DFT results

compound	symmetry	functional	remark	bulk modulus [GPa]
TiAuZn4	P6/mmm	DFT (PBEsol)	-	124
As2BrISr4	R-3m	HISS	-	29
NRu2Zr	Cmmm	DFT (PBEsol)	-	241
Mo2Nb4W3	P-3m1	MACE-MPA-0 (machine-learned potential)	-	276
AlAs2Ga6P5	R3m	DFT (PBEsol)	-	80
AgPd2V	Fmmm	PET-OMat-S (machine-learned potential)	-	138
CuTa3W2	P4/mmm	HSEsol	-	232
Br6MgV2	C2/m	rVV10	not the ground state	25
Bi3Eu2	Immm	DFT (r2SCAN)	-	41
Au2FeLa3Ni	Cm	PET-OMat-S (machine-learned potential)	not the ground state	63
Ba2Rh2Si3Ge3	C2	DFT (PBEsol)	-	94
MgScZr2	P4mm	MACE-MPA-0 (machine-learned potential)	-	59